Crystal & Space group & System & Functional & Isotropic ¹³C hyperfine coupling constant [MHz] & b(¹³C) (where A∥ = a + 2b) [MHz] & N↑ − N↓ in the atom's Voronoi cell [electrons] \\
\hline
4H-silicon carbide & P6₃mc, hexagonal & substitutional Sc on the Si site complexed with interstitial C (Sc_Si–Cᵢ), 4H polytype, charge -2, spin 1/2, on the quasi-cubic site of Si, about Cs symmetry, nucleus: C with 1 C at 1.39 Å, 2 Si at 1.73 to 1.86 Å and 1 Sc at 2.11 Å, part of the defect and with the most spin, mean of 2 alike & PBEsol on HSE06 geometries & 14.0 & 20.9 & 0.231 \\